Mg2SiO4 [P-3m1], N on O's site, site 2d at 1/3 2/3 0.73, in the growth that favours it most by r2SCAN with HSE06 band edges → formation energy with the Fermi level at midgap 2.29 eV
KNiGa₂(PO₄)₃·2H₂O [C2/c, #15], at T = 300 K by r2SCAN+U → four-phonon percentage of the total scattering rate of heat-carrying phonons 24
Ba2Ca2BiSbS [I4mm] by r2SCAN + SOC (remark: The undoped crystal's own electrons and holes change the coefficient by 10 μV/K or more up to 10¹⁸ per cm³ at 600 K and up to 10¹⁹ at 900 K, and the second set's often at heavier doping and lower temperature too. Those values hang on the gap, and on giving electrons and holes the same relaxation time. r2SCAN usually makes a gap too narrow. HSE06 gives these bands a gap of 0.56 eV) → S (undoped, 300 K) -3 uV/K
Cu1 Ga5 La1 Pt1 [#44] by DFT-r2SCAN → EFG tensor eigenvalue V$_{zz}$ for Pt 3.62 ×10²¹ V/m², asymmetry parameter η of the Pt EFG tensor 0.25
dolomite-type BaTi(BO$_3$)$_2$, Ti interstitial (Ti$_\text{i}$) by r2SCAN with HSE06 band edges (remark: further charges may be stable; The perfect crystal gains by a distortion that a defect or a carrier set off in another calculation, so it is probably unstable at 0 K, and these numbers are for the undistorted form) → (+2/+3) charge transition level below the CBM 0.94 eV
O1 Zn1 [#216], H interstitial defect (H$_\text{i}$), in the growth limit that most favours this defect by r2SCAN with HSE06 band edges → formation energy with the Fermi level at midgap 0.47 eV
FeOF [Pmc21] by r2SCAN + SOC → magnetocrystalline anisotropy constant 0.42 MJ/m³, magnetic anisotropy energy (MAE) 0.086 meV per magnetic atom
LiZn(CO$_3$)(OH) [#31], temperature: 300 K by DFT-r2SCAN → intragranular κ$_{lat}$ along the a axis (grain size 100 nm) 7.5 W m-1 K-1, b-axis κ$_{ph}$ within one 100 nm crystallite 4.4 W m-1 K-1, κ$_L$ along c in a single 100 nm grain 3.0 W m-1 K-1
Cr1 Mo6 W1 [#123] by DFT-r2SCAN → mean spins by Hirshfeld partitioning (Cr) 1.24 μB
Al0.125Ga0.875P0.6875Sb0.3125/GaAs on GaAs(001) by HSE06 + SOC (remark: the electron barrier from the first layer into the second and hole barrier from the first layer into the second missed their lab checks) → CBO (GaAs relative to Al$_{0.125}$Ga$_{0.875}$P$_{0.6875}$Sb$_{0.3125}$) -0.352 eV
amorphous SiO2 on Si0.25Ge0.75(001) by r2SCAN with HSE06 band edges (remark: the glass was annealed by switching bonds; this method missed its lab check) → VBO (Si$_{0.25}$Ge$_{0.75}$ relative to SiO$_2$) 4.19 eV, barrier from the valence band of Si$_{0.25}$Ge$_{0.75}$ to the conduction band of SiO$_2$ 2.99 eV
LiGeBO4 [I-4], Ge on B's site, in the growth that favours it most by r2SCAN with HSE06 band edges → formation energy at the VBM for charge state +1 -2.68 eV
Au4 Ba1 Ga4 [#137] by DFT-r2SCAN → Au quadrupolar coupling constant C$_Q$ (absolute value) 138 MHz, highest Au NQR frequency 69.2 MHz
Mn9 Nb2 Zr1 [#166] by DFT-r2SCAN → energy above the convex hull 60 meV atom⁻¹
Ni2 Pd1 V1 [#139] by r2SCAN + SOC → magnetocrystalline anisotropy constant 0.087 MJ/m³, magnetic anisotropy energy (MAE) 0.026 meV per magnetic atom
Pt1 Si1 Zn1 [#62] by DFT-r2SCAN → EFG tensor eigenvalue V$_{zz}$ for Pt -18.9 ×10²¹ V/m², asymmetry parameter η of the Pt EFG tensor 1
K2CrNpTe4 [P2/m] by r2SCAN+rVV10 → energy above the convex hull 69 meV atom⁻¹
Ir2 Mg2 Sn1 [#71], 193Ir Mössbauer spectroscopy by DFT-r2SCAN → quadrupolar splitting for Ir -3.81 mm/s, EFG tensor eigenvalue V$_{zz}$ for Ir -24.4 ×10²¹ V/m², asymmetry parameter η of the Ir EFG tensor 0.28
Ir1 Mn3 [#194] by DFT-r2SCAN → EFG tensor eigenvalue V$_{zz}$ for Ir 7.25 ×10²¹ V/m², asymmetry parameter η of the Ir EFG tensor 0.80
WO2Cl2 [Pmc21], Nb on W's site, in equilibrium with the phases into which the crystal would decompose by r2SCAN+rVV10 with HSE06 band edges → formation energy at the VBM for charge state 0 2.26 eV, formation energy at the VBM for charge state -1 3.34 eV
ordered Ge$_{0.25}$Si$_{0.75}$O$_2$ [#154], Al substitutional on Ge (Al$_\text{Ge}$), in the growth limit that most favours this defect by r2SCAN with HSE06 band edges (remark: further charges may be stable) → formation energy at the VBM for charge state 0 1.58 eV, formation energy at the VBM for charge state -1 4.04 eV
Co2 Fe1 La2 [#71] by r2SCAN + SOC → orbital moment per La atom for M ∥ [0 −0.53 1] -0.010 Bohr magnetons, orbital moment per Fe atom for M ∥ [0 −0.53 1] 0.052 Bohr magnetons, orbital moment per Co atom for M ∥ [0 −0.53 1] 0.066 Bohr magnetons, μ$_{orb}$ of La (spins ∥ a) -0.011 Bohr magnetons, μ$_{orb}$ of Fe (spins ∥ a) 0.056 Bohr magnetons
Ga2 Mn1 Ni1 [#123] by r2SCAN + SOC → magnetocrystalline anisotropy constant 0.46 MJ/m³, magnetic anisotropy energy (MAE) 0.15 meV per magnetic atom, anisotropy field B$_a$ 1.7 T, dimensionless magnetic hardness (κ) 1.10, theoretical maximum energy product 96 kJ/m³
Al1 Cu1 Mg2 Se4 [#121] by DFT-r2SCAN (remark: signs depend on the cell's orientation) → electronic EO coefficient r$_{63}$^el -0.14 pm/V, electronic EO coefficient r$_{41}$^el -0.15 pm/V